## Ag7In2Ga2 (C2/m)
r2SCAN results
E_form: 0.03 eV/atom